trigonal MgHgSe2 in P3m1, uniaxially strained by -0.75% along [1-100]; PBEsol (remark: without LO-TO splitting); highest-frequency Γ mode without LO–TO splitting 271 cm-1
hexagonal BaInBi in P63/mmc; PBEsol; crystal density 7.043 g/cc; ⟨dNN⟩ 3.275 Å; unit-cell parameter a 5.224 Å; lattice parameter c 9.201 Å; mean distance d_avg of the 3 nearest atoms from the In site 3.016 Å
trigonal Be3CS in P3m1, -3.6% biaxial strain parallel to (0001); PBE+D3(BJ); energy relative to the unstrained structure 33.27 meV atom⁻¹; half-trace of the in-plane stress tensor (compression negative) -15.74 GPa
Co3NiCu4 in C2, -1% biaxial strain in the (100) plane; PBEsol; unit-cell parameter a 4.989 Å; unit cell dimension b 9.797 Å; lattice parameter c 4.266 Å; crystal density 9.500 g/cc; ⟨dNN⟩ 2.432 Å; d_min(Ni–first shell) 2.416 Å
cubic Ba2BiTaO6 in Fm-3m, uniaxially strained by -0.75% along [001]; PBEsol; conduction-band effective mass 0.67 mₑ
rhombohedral SnSb7 in R3m, uniaxially strained by +0.5% along [11-20]; LDA; atomic volume 29.2 Å³/atom
hexagonal FeCo3 in P-6m2; WC; electronic DOS in a window of about ±0.2 eV centered on the Fermi energy 0.976 states/eV per atom; average vF 2.721 10⁵ m/s; spin polarisation in the vicinity of the Fermi level -65.75 %; largest local magnetic moment (spin contribution) 2.562 μB
Li2O in Fm-3m, -1% biaxial strain in the (111) plane; r²SCAN; energy relative to the unstrained structure 1.113 meV atom⁻¹; half-trace of the in-plane stress tensor (compression negative) -1.978 GPa
GeSi2 in P-3m1; PBEsol; atomic volume 20.8 Å³/atom
Si2N2O in Cmc21; r²SCAN; directional harmonic mean hole mass ⟨1/mh*⟩⁻¹ 2.436 mₑ
orthorhombic ZrNiAs in Pnma; PBE; largest local magnetic moment (spin contribution) 0.000 μB
trigonal TiSiC2 in P3m1, +1.6% biaxial strain parallel to (11-20); MACE-MPA-0 (machine-learned potential) (remark: without LO-TO splitting); highest-frequency Γ mode without LO–TO splitting 633 cm-1